At the harmonic phonons in HSE06 (as a correction to r2SCAN's) level, ZrSnO$_{4}$ (space group Cmmm, orthorhombic) shows a first moment of the normalized HSE06 phonon DOS of 371 cm^-1, a HSE06 zero-point energy of 69.0 meV per atom, a lowest phonon frequency at zone-boundary wavevectors that double the primitive cell (HSE06, imaginary taken as negative) of 75 cm^-1 and an upper limit of the phonon spectrum calculated with HSE06 of 779 cm^-1.
At the harmonic phonons in HSE06 (as a correction to r2SCAN's) level, Pb2ZrTiO6 (space group I4mm) shows a first moment of the normalized HSE06 phonon DOS of 293 cm^-1, a HSE06 zero-point energy of 54.5 meV per atom, a phonon ω$_{min}$ over cell-doubling q (HSE06, < 0 if imaginary) of 24 cm^-1, an upper limit of the phonon spectrum calculated with HSE06 of 825 cm^-1, a HSE06 mean force constant of Zr of 378 N/m and a mean vibration frequency ⟨ω⟩ of zirconium atoms at the HSE06 level of 229 cm^-1.
According to harmonic phonons in HSE06 (as a correction to r2SCAN's), ZrSi$_{2}$O$_{6}$ (space group C2/c, monoclinic) has a first moment of the normalized HSE06 phonon DOS of 502 cm^-1, a HSE06 zero-point energy of 93.3 meV per atom, a phonon ω$_{min}$ over cell-doubling q (HSE06, < 0 if imaginary) of 55 cm^-1 and a phonon ω$_{max}$ (HSE06) of 1189 cm^-1.